## beta-Si3N4 (0001) with 6.0 OH and 6.0 NH groups per nm², reaction [C4H12NSi]* + Ru(tmm)(CO)3 → [C4H12NSi]Ru(tmm)(CO)2* + CO (Ru(tmm)(CO)3 = tricarbonyl(trimethylenemethane)ruthenium) at a full inhibitor layer of bis(dimethylamino)dimethylsilane (bound by SiMe2(NMe2)2 + H* → SiC4H12N* + C2H7N; 2.0 per nm²), cell footprint 1.50 nm²
r2SCAN+rVV10 results
remark: an unconfirmed saddle; the slab has a lower form
q_Bader of the reacting N atom at the transition state: -1.46 e
q_Bader of the reacting Ru atom at the transition state: 0.87 e
q_Bader of the reacting C atom at the transition state: 1.11 e

## amorphous oxide with a metal composition of In:Ga:Zn = 2:3:1, H atom (of a hydroxyl; nearest O at 0.981 and 1.86 Å; its O has In at 2.15 Å (which has 6 O), In at 2.24 Å (6 O), In at 2.39 Å (5 O)) at interstitial H (charge +1; as a hydroxyl; nearest metals Ga at 2.6 Å, In at 2.6 Å, Ga at 2.7 Å, In at 2.8 Å and In at 3.0 Å)
r²SCAN results
remark: such values missed their lab check, which had only other elements; a learned potential made the glass
²H quadrupole coupling constant C_Q: 0.244 MHz
asymmetry parameter η of the electric field gradient tensor: 0.03

## the reaction MoO2Br2* → MoO2Br* + Br* on Mo(110) precovered with 10.7 H per nm², 1.12 nm² cell
harmonic transition-state theory on optB88-vdW//rev-vdW-DF2 results
remark: the same calculation in rev-vdW-DF2 missed its lab check on clean surfaces' barriers; it may split as it lands; the layer rearranges into a higher form than its reference, and a lower one may exist; may be too fast, as any rise to the separated fragments isn't counted
log10 of the rate constant of the forward reaction in s⁻¹ at 200 °C: 10.6
log10 of the rate constant of the forward reaction in s⁻¹ at 300 °C: 11.0
log10 of the rate constant of the forward reaction in s⁻¹ at 400 °C: 11.2

## SiHCl3 adsorbate on a free graphene layer, intact molecule, surface coverage 0.77 nm^-2
r2SCAN+rVV10 in VASP results
remark: not checked against measurements
binding energy to the surface (negative if bound): -0.38 eV

## rock salt AlN with Ca on 8.33% of the cation sites and Zr on 8.33% of the cation sites, stress-free, one quasi-random Al40Ca4Zr4N48 cell
GGA-PBEsol results
remark: the same calculation in HSE06 missed its lab check
calculated E_g (counting any defect levels): 1.9 eV

## the reaction ring-C6* → chain-C6* on Si-terminated MnP-type RhSi(011) (axes b < a < c), chain-C6: a chain of bare carbon atoms, ring-C6: a ring of bare carbon atoms
rev-vdW-DF2 results
remark: this method missed its lab check
activation energy (E_a) relative to the adsorbed reactant state: 0.67 eV

## a-InGaZnO4, O atom (bonded to 3 In; 1.83 Å from the defect) at interstitial H (charge -1; as a hydroxyl; nearest metals Ga at 2.5 Å, In at 2.7 Å, In at 2.9 Å, In at 2.9 Å and Zn at 3.0 Å)
r²SCAN results
remark: such values missed their lab check; a learned potential made the glass; it may ionize in a larger cell; metals trap two of the electrons, and in HSE06 such forms are almost never as stable as charge +1; includes a lasting rearrangement of the glass
¹⁷O QCC (C_Q): 3.82 MHz
asymmetry parameter η of the electric field gradient tensor: 0.43

## (110) ZnF2 with one additional ZnF2 unit, reaction Zn(acac)* + F* → ZnF(acac)(g) at the added Zn atom (originally bonded to 5 F), simulation cell with a 1.65 nm² cross-section parallel to the surface
RPBE//r2SCAN+rVV10 results
remark: not checked against measurements
etch product desorption energy: 0.78 eV

## (010) 180° domain wall in orthorhombic Pca21 Zr0.75Hf0.25O2, with the tetragonal pattern kept and the polar layers shifted by half a cell, cations ordered with one Hf in each 12-atom cell
r2SCAN+rVV10 results
d_mean(Zr) inside a domain: 2.160 Å
d_mean(Hf) inside a domain: 2.144 Å
l_av(Zr), domain wall: 2.185 Å
l_av(Hf), domain wall: 2.227 Å
Hf mean bond length (moving domain wall, transition state): 2.177 Å
Zr mean bond length (moving domain wall, transition state): 2.240 Å

## an isolated pair of neutral Mo and Sn atoms, lowest electronic state found, spin-unrestricted
scalar-relativistic r2SCAN results
remark: spin-contaminated, so the true ground state's may differ
N↑ − N↓ at 2 Å separation: 4
N↑ − N↓ at 2.2 Å separation: 4
N↑ − N↓ at 2.4 Å separation: 4

## gaseous Cu(PMe3), name: (trimethylphosphine)copper
ωB97X-D3(BJ) results
ZPVE: 3.124 eV

## amorphous In-Ga-Zn oxide (In:Ga:Zn = 2:1:2), Ga atom (bonded to 5 O; 3.44 Å from the defect) at interstitial H (charge -1; as H on metal; nearest metals Zn at 1.6 Å, Zn at 1.7 Å, Ga at 2.8 Å, Zn at 3.3 Å and Ga at 3.3 Å)
r²SCAN results
remark: not checked against measurements; a learned potential made the glass; usually not the lowest form at this charge; without the cell's charged background, about 0.2 eV higher per unit of positive charge; with the core hole its sign may differ
Ga 1s XPS binding energy shift (initial-state approximation) referenced to the mean of all Ga sites in the defect-free film: -0.09 eV
initial-state chemical shift of the Ga 1s XPS binding energy from the same atom's defect-free value: -0.01 eV

## the reaction Al(CH3CH(CH2)CH3)3Br* → Al(CH3CH(CH2)CH3)2Br* + CH3CH(CH2)CH3* on Al-terminated γ-TiAl(110)
harmonic transition-state theory on optB88-vdW//rev-vdW-DF2 results
remark: the same calculation in rev-vdW-DF2 missed its lab check on barriers; no saddle was found on the path
log10 of the rate constant of the forward reaction in s⁻¹ at 200 °C: 9.0
log10 of the rate constant of the forward reaction in s⁻¹ at 300 °C: 9.9
log10 of the rate constant of the forward reaction in s⁻¹ at 400 °C: 10.6
base-10 logarithm of the per-site reverse rate constant in s⁻¹ at 300 °C and unit coverages: 8.4

## Ti4P3 (I-43d), r2SCAN structure
GGA-PBEsol results
product of bulk resistivity and electron mean free path, ρ₀λ, for constant mean free path: 16.3 ×10⁻¹⁶ Ω m²

## gas-phase dissociative ionization e⁻ + tBuCHO → (CH3)2CCHO⁺ + CH3 + 2 e⁻, parent molecule: 2,2-dimethylpropanal
ωB97M-V//ωB97X-D3(BJ) results
0 K thermochemical threshold energy: 11.30 eV

## gaseous CoCp(CO)
ωB97X-D3(BJ) results
molecular dipole moment: 1.00 D

## gaseous InCl(OiPr)⁻, singlet, anion of: chloro(isopropoxo)indium
ωB97X-D3(BJ) results
In–Cl distance: 2.577 Å
In–O distance: 2.097 Å
Cl–In–O angle: 96 deg

## gaseous TaI2, name: tantalum diiodide
CCSD(T)//ωB97X-D3(BJ) results
remark: not checked against measurements; a ground state's spin is unsure
vertical ionization energy: 7.49 eV
adiabatic IE: 7.37 eV
AEA: 1.88 eV

## decomposition of chemisorbed or physisorbed IrF2 to surface-bound IrF and F on Al/Ir-terminated IrAl(110)
RPBE//rev-vdW-DF2 results
remark: the surface itself rearranges
activation energy (E_a) relative to the adsorbed reactant state: 0.48 eV

## gas-phase reaction Ta(NtBu)Et3 → Ta(NtBu)HEt2 + C2H4
PBE0-D3(BJ) results
remark: not checked against measurements
heat of reaction at 298 K (ΔH, negative if exothermic): 134.7 kJ mol⁻¹
ΔrS(298 K, 1 bar): 137 J/(mol K)

## bare copper(111), reaction Si(nBu)(OH)3 → C4H11O3Si* + H* (by C-H scission; Si(nBu)(OH)3 = butyltrihydroxysilane), cell footprint 0.88 nm²
rev-vdW-DF2//r2SCAN+rVV10 results
remark: not checked against measurements
E(adsorbed products) − E(separated reactants), with the surface annealed: 0.10 eV

## dissociation of COBr2 into CBr2 and O in the gas phase
PBE0-D3(BJ)//ωB97X-D3(BJ) results
remark: not checked against measurements
ΔE_diss(0 K): 7.33 eV

## Si-O bond cleavage in Si(OH)3-OH by H2PO4⁻ in aqueous solution, 3 extra explicit H2O, [etchant] = 1 M, associative pathway
LC-ωPBE-D3(BJ)/SMD//B3LYP-D4 results
remark: this method missed its lab check
Gibbs energy change ΔG for forming the prereaction complex from the separated reactants at 25 °C: 9.3 kJ mol⁻¹
Gibbs free energy difference ΔG at 25 °C of transition state 1 (Si-O formation accompanied by H transfer) with respect to the sum of the isolated reactants: 55.3 kJ mol⁻¹
Gibbs free energy of the intermediate (adduct) relative to the separated reactants at 25 °C: 45.2 kJ mol⁻¹
Gibbs free energy of TS2 (Si–O bond cleavage) relative to the separated reactants at 25 °C: 54.0 kJ mol⁻¹
Gibbs free energy of the product complex relative to the separated reactants at 25 °C: 1.7 kJ mol⁻¹

## bare tetragonal W2N(001), of the β-Mo2N type, reaction H2 → H* + H* (with one H going to the surface's N), cell footprint 1.46 nm²
r2SCAN+rVV10 results
remark: not checked against measurements; the slab has a lower form
E(adsorbed products) − E(separated reactants), with the surface annealed: -0.42 eV

## zincblende GaN with 4.17% of the cations replaced by Mg and 4.17% of the anions by O, unstressed, disorder represented by a single Ga46Mg2N46O2 quasirandom cell
r2SCAN+rVV10 results
remark: the same calculation in HSE06 missed its lab check
calculated E_g (counting any defect levels): 2.1 eV

## NH3-covered Co(0001), 0.85 nm² of surface per periodic cell
harmonic free energies on optB88-vdW//rev-vdW-DF2 results
remark: not checked against measurements; rough, and ignores reactions
thermodynamic equilibrium coverage (T = 200 °C, p = 10 Pa NH3): 0.0 per nm²
thermodynamic equilibrium coverage (T = 300 °C, p = 10 Pa NH3): 0.0 per nm²
thermodynamic equilibrium coverage (T = 400 °C, p = 10 Pa NH3): 0.0 per nm²

## α-quartz SiO2 (P3221), C on Si's site, charge -1, spin 1/2, about C1 symmetry, nucleus: Si with 4 O at 1.61 to 1.63 Å, 2.65 Å from the atom with the most spin
r2SCAN on HSE06 geometries results
remark: this charge is never the stable one; the isotropic part lacks core polarization
A_iso(²⁹Si): -19.4 MHz
anisotropic ²⁹Si hyperfine constant b (A∥ = a + 2b): -2.13 MHz

## surface reaction SiCl2I2* → SiClI2* + Cl* on the Ni-terminated δ-Ni2Si(100) surface (axes b < a < c)
harmonic transition-state theory on optB88-vdW//rev-vdW-DF2 results
remark: the same calculation in rev-vdW-DF2 missed its lab check on barriers; the saddle is mainly another motion than the bond's breaking
log10 of the rate constant of the forward reaction in s⁻¹ at 200 °C: 9.7
log10 of the rate constant of the forward reaction in s⁻¹ at 300 °C: 10.2
log10 of the rate constant of the forward reaction in s⁻¹ at 400 °C: 10.6
log10 of the reaction probability per incident gas molecule at 300 °C: 0.0

## V_Si on the Si/Ta-terminated (110) surface of CuAl2-type Ta2Si, unreconstructed surface, lowest-energy termination
r²SCAN results
remark: not checked against measurements; its lowest form is Ta vacancy plus Ta on Si's site; this ideal face wouldn't be stable in equilibrium
effective formation energy E_f,eff at T = 300 °C, referenced to the stoichiometric bulk: 1.44 eV

## F_O at the 180° domain wall parallel to (100) in the tetragonal phase of PbTiO3, epitaxially strained to SrTiO3 (a and b fixed), charge state q = +1, defect at fractional coordinates (0.5, 0, 0.5) of the non-polar parent cell, one defect per 65 Å² of wall, planar wall motion
r2SCAN+rVV10 results
remark: not checked against measurements; uncorrected for its images' field, which can attract the wall
energy barrier for the domain wall to step through the defect in the easier direction: 0.430 eV
harder-direction activation barrier for a domain-wall step across the defect: 0.430 eV
overall barrier to wall passage through the defect, lower-barrier direction: 0.430 eV
overall migration barrier of the domain wall past the defect in the harder direction: 0.430 eV

## AlTiN2 (No. 141), diffusion of interstitial Mo, ordered alloy
PBEsol on r2SCAN geometries results
remark: not checked against measurements; a lower path may be missing
3D migration barrier: 2.17 eV
transition-state solution energy of Mo, highest saddle, vs. elemental bulk Mo: 11.52 eV

## thiophene adsorbed on bare Rh(111), coverage 1.01 per nm², reacted: its S on 2 Rh, 1 of its C on 2 Rh, 3 of its C on 1 Rh, rearranged, and in the adsorbate 1 S-C bond opened
vdW-DF2 results
remark: the same calculation in r2SCAN+rVV10 missed its lab check; other products may be lower
energy change on reactive adsorption of the gas-phase molecule (negative if exothermic): -1.66 eV